Cu3SeS (Ama2) by r2SCAN => average QTAIM atomic volume of Cu 15.8 Å³, average QTAIM atomic volume of Se 26.3 Å³, average QTAIM atomic volume of S 24.0 Å³
Sc4GaS3 (I4/mmm) by r2SCAN => average QTAIM atomic volume of Sc 11.1 Å³, average QTAIM atomic volume of Ga 28.0 Å³, average QTAIM atomic volume of S 25.3 Å³
Tl6TeO6 (R-3) by r2SCAN => average QTAIM atomic volume of Tl 27.3 Å³, average QTAIM atomic volume of Te 8.8 Å³, average QTAIM atomic volume of O 13.4 Å³
C2HK5N4 (P4/ncc) by r2SCAN+rVV10 => average QTAIM atomic volume of K 20.7 Å³, average QTAIM atomic volume of C 6.8 Å³, average QTAIM atomic volume of N 21.0 Å³, average QTAIM atomic volume of H 18.9 Å³